DFT results

r2SCAN meta-GGA gives Se on O's site in monoclinic HfO2 (P21/c) (charge +2, on the O site with 3 Hf at 2.04 to 2.14 Å) (remark: such values missed their lab check) an initial-state O 1s binding-energy shift from the perfect crystal (one atom 2.3 Å from the defect's centre) of 2.08 eV, an initial-state O 1s binding-energy shift from the perfect crystal (one atom 2.5 Å from the defect's centre) of 0.64 eV, an initial-state O 1s binding-energy shift from the perfect crystal (one atom 2.7 Å from the defect's centre) of 0.67 eV, an initial-state O 1s binding-energy shift from the perfect crystal (one atom 2.8 Å from the defect's centre, the lower in value of 2 sorts there) of 0.43 eV, an initial-state O 1s binding-energy shift from the perfect crystal (one atom 2.8 Å from the defect's centre, the higher in value of 2 sorts there) of 0.60 eV and an initial-state O 1s binding-energy shift from the perfect crystal (mean over 2 atoms 2.9 Å from the defect's centre) of 0.52 eV.